Al6SbAs4P (Cm); RPBE; mean electron effective mass 0.15 electron masses
AgInCl4 (C2/m); PBE+D3(BJ); mean electron effective mass 0.48 electron masses
SnSi2GeO8 (P1); PBEsol; mean electron effective mass 0.62 electron masses
NaLaHfZrO6 (I-4); PBE; mean electron effective mass 1.30 electron masses
Ag2AlGaTe4 (I-4); MS2; mean electron effective mass 0.09 electron masses
Sc2Pb4NbBiO12 (Pmm2); PBEsol; mean electron effective mass 0.57 electron masses
Tl6Al2Ga4S3Se9 (Cm); PBE+D3(BJ) (remark: doubtful: the gap is so narrow that the bands may be inverted); mean electron effective mass 0.06 electron masses
CsRbPt3S4 (Fmm2); PBEsol (remark: doubtful); mean electron effective mass 1.00 electron masses